alpha-quartz SiO2 in P3221, As on Si's site next to P on Si's site, charge -1, spin 1/2, about C1 symmetry, nucleus: O with 1 Si at 1.59 Å and 1 As at 1.82 Å, 1.82 Å from the atom with the most spin | r²SCAN on HSE06 geometries (remark: this charge is never the stable one; in a test radical the isotropic part was over 25% off the all-electron value) | isotropic hyperfine parameter a for ¹⁷O -16.6 MHz | axial component of the ¹⁷O hyperfine tensor, (A∥ − A_iso)/2 -6.97 MHz
beta-Ga₂O₃ in C2/m, monoclinic, gallium interstitial (Gaᵢ), charge +2, spin 1/2, about Cs symmetry, nucleus: O with 3 Ga at 1.80 to 1.92 Å, 5.07 Å from the atom with the most spin, mean of 2 alike | DD-PBE0 on HSE06 geometries (remark: this charge is never the stable one) | isotropic hyperfine parameter a for ¹⁷O -3.73 MHz | axial component of the ¹⁷O hyperfine tensor, (A∥ − A_iso)/2 -0.42 MHz | ¹⁷O quadrupole coupling constant 6.72 MHz | Voronoi spin population of the atom 0.002 electrons
m-HfO₂, interstitial boron (Bᵢ), charge +2, spin 1/2, about C1 symmetry, nucleus: O with 4 Hf at 2.08 to 2.27 Å, 2.43 Å from the atom with the most spin | HSE06 (remark: this charge is never the stable one) | isotropic hyperfine parameter a for ¹⁷O -35.2 MHz | axial component of the ¹⁷O hyperfine tensor, (A∥ − A_iso)/2 -7.45 MHz | ¹⁷O quadrupole coupling constant -1.32 MHz | nuclear quadrupole coupling asymmetry η 0.58 | Voronoi spin population of the atom 0.061 electrons | s contribution to the site's PAW-sphere spin magnetisation 0.004 electrons
α-Al₂O₃, carbon-on-aluminum substitution (C_{Al}), charge +3, spin 1, about C1 symmetry, nucleus: O with 3 Al at 1.79 to 1.86 Å, 2.67 Å from the atom with the most spin | HSE06 | isotropic hyperfine parameter a for ¹⁷O -4.64 MHz | axial component of the ¹⁷O hyperfine tensor, (A∥ − A_iso)/2 -3.19 MHz | ¹⁷O quadrupole coupling constant 3.69 MHz | nuclear quadrupole coupling asymmetry η 0.32 | Voronoi spin population of the atom 0.043 electrons | s contribution to the site's PAW-sphere spin magnetisation 0.002 electrons
MgO in Fm-3m, B on Mg's site, charge 0, spin 1/2, about C3v symmetry, nucleus: O with 6 Mg at 2.04 to 2.13 Å, 4.18 Å from the atom with the most spin, mean of 6 alike | DD-PBE0 on HSE06 geometries | isotropic hyperfine parameter a for ¹⁷O -4.18 MHz | axial component of the ¹⁷O hyperfine tensor, (A∥ − A_iso)/2 -0.33 MHz | ¹⁷O quadrupole coupling constant -0.23 MHz | Voronoi spin population of the atom 0.002 electrons
anatase TiO2 in I41/amd, vacancy of O next to a vacancy of Ti, charge -1, spin 1/2, about Cs symmetry, nucleus: O with 3 Ti at 1.94 to 1.98 Å, 2.65 Å from the atom with the most spin, mean of 2 alike | r²SCAN on HSE06 geometries (remark: this charge is never the stable one; in a test radical the isotropic part was over 25% off the all-electron value) | isotropic hyperfine parameter a for ¹⁷O -13.4 MHz | axial component of the ¹⁷O hyperfine tensor, (A∥ − A_iso)/2 -8.55 MHz
hexagonal La₂O₃ in P-3m1, trigonal, oxygen–lanthanum divacancy (V_{O}–V_{La}), charge -2, spin 1/2, on the O site with 4 La at a mean 2.39 Å, about Cs symmetry, nucleus: O with 6 La at 2.65 to 2.88 Å, 5.11 Å from the atom with the most spin | r²SCAN on HSE06 geometries (remark: in a test radical the isotropic part was over 25% off the all-electron value) | isotropic hyperfine parameter a for ¹⁷O -3.26 MHz | axial component of the ¹⁷O hyperfine tensor, (A∥ − A_iso)/2 -1.35 MHz
wurtzite ZnO, gold-on-zinc substitution (Au_{Zn}), charge 0, spin 1/2, about Cs symmetry, nucleus: O with 3 Zn at 1.92 Å, 2.53 Å from the atom with the most spin | DD-PBE0 on HSE06 geometries | isotropic hyperfine parameter a for ¹⁷O -5.33 MHz | axial component of the ¹⁷O hyperfine tensor, (A∥ − A_iso)/2 -3.94 MHz | ¹⁷O quadrupole coupling constant 1.95 MHz | Voronoi spin population of the atom 0.020 electrons
zircon (ZrSiO₄), missing zirconium atom (V_{Zr}), charge -3, spin 1/2, about Cs symmetry, nucleus: O with 1 Si at 1.63 Å and 2 Zr at 2.13 to 2.32 Å, 2.86 Å from the atom with the most spin, mean of 2 alike | r²SCAN on HSE06 geometries (remark: this charge is never the stable one; the state is in doubt; in a test radical the isotropic part was over 25% off the all-electron value) | isotropic hyperfine parameter a for ¹⁷O -4.70 MHz | axial component of the ¹⁷O hyperfine tensor, (A∥ − A_iso)/2 -4.39 MHz
sinoite (Si₂N₂O), hydrogen–vacancy defect pair (Hᵢ–V_{N}), charge +1, spin 1/2, about C1 symmetry, nucleus: O with 2 Si at 1.59 to 1.64 Å, 4.62 Å from the atom with the most spin | DD-PBE0 on HSE06 geometries (remark: this charge is never the stable one) | isotropic hyperfine parameter a for ¹⁷O -16.5 MHz | axial component of the ¹⁷O hyperfine tensor, (A∥ − A_iso)/2 -5.69 MHz | ¹⁷O quadrupole coupling constant -5.04 MHz | Voronoi spin population of the atom 0.031 electrons
InGaZnO₄ in P2/m, monoclinic, oxygen–tin defect pair (Oᵢ–Sn_{Ga}), Ga and Zn ordered in rows, charge 0, spin 1/2, about C1 symmetry, nucleus: O with 1 Ga at 1.84 Å, 2 Zn at 2.14 to 2.15 Å and 1 In at 2.38 Å, with the most spin | PBEsol on HSE06 geometries (remark: this charge is never the stable one) | isotropic hyperfine parameter a for ¹⁷O -54.6 MHz | axial component of the ¹⁷O hyperfine tensor, (A∥ − A_iso)/2 -74.2 MHz | ¹⁷O quadrupole coupling constant -6.20 MHz | Voronoi spin population of the atom 0.453 electrons
HfZrO4 in Pc, La on Zr's site, polar orthorhombic phase, Hf and Zr in alternate (001) planes, charge 0, spin 1/2, about C1 symmetry, nucleus: O with 1 Zr at 2.12 Å, 2 Hf at 2.13 to 2.24 Å and 1 La at 2.44 Å, 4.67 Å from the atom with the most spin | PBEsol on HSE06 geometries (remark: a lower, rearranged state exists) | isotropic hyperfine parameter a for ¹⁷O -2.71 MHz | axial component of the ¹⁷O hyperfine tensor, (A∥ − A_iso)/2 -4.72 MHz | ¹⁷O quadrupole coupling constant -1.36 MHz | Voronoi spin population of the atom 0.029 electrons
zircon-type HfSiO₄, silicon-on-hafnium antisite defect (Si_{Hf}), charge +2, spin 1, about C1 symmetry, nucleus: O with 1 Si at 1.57 Å and 1 Hf at 2.06 Å, 2.85 Å from the atom with the most spin | DD-PBE0 on HSE06 geometries (remark: a lower, rearranged state exists) | isotropic hyperfine parameter a for ¹⁷O -7.00 MHz | axial component of the ¹⁷O hyperfine tensor, (A∥ − A_iso)/2 -6.54 MHz | ¹⁷O quadrupole coupling constant -3.19 MHz | Voronoi spin population of the atom 0.084 electrons
monoclinic ZrO₂, missing zirconium atom (V_{Zr}), charge -3, spin 1/2, about C1 symmetry, nucleus: O with 2 Zr at 2.06 to 2.12 Å and 1 O at 2.20 Å, with the most spin | PBEsol on HSE06 geometries (remark: this charge is never the stable one) | isotropic hyperfine parameter a for ¹⁷O -24.0 MHz | axial component of the ¹⁷O hyperfine tensor, (A∥ − A_iso)/2 -99.8 MHz | ¹⁷O quadrupole coupling constant -10.1 MHz | Voronoi spin population of the atom 0.662 electrons
hexagonal GeO₂, fluorine-on-oxygen substitution (F_{O}), charge 0, spin 1/2, about C1 symmetry, nucleus: O with 2 Ge at 1.74 to 1.77 Å, 1.77 Å from the atom with the most spin | r²SCAN on HSE06 geometries (remark: this charge is never the stable one; in a test radical the isotropic part was over 25% off the all-electron value) | isotropic hyperfine parameter a for ¹⁷O -87.8 MHz | axial component of the ¹⁷O hyperfine tensor, (A∥ − A_iso)/2 -20.7 MHz
rutile SnO₂ in P4₂/mnm, tetragonal, hydrogen–vacancy defect pair (Hᵢ–V_{Sn}), charge -2, spin 1/2, about C1 symmetry, nucleus: O with 3 Sn at 2.07 to 2.08 Å, 2.65 Å from the atom with the most spin | r²SCAN on HSE06 geometries (remark: in a test radical the isotropic part was over 25% off the all-electron value) | isotropic hyperfine parameter a for ¹⁷O -14.8 MHz | axial component of the ¹⁷O hyperfine tensor, (A∥ − A_iso)/2 -14.5 MHz